DFT results

compound; symmetry; system; theory; surface energy [J/m2]
Nd5GeSe4; I4/m; (001) surface; r²SCAN; 0.61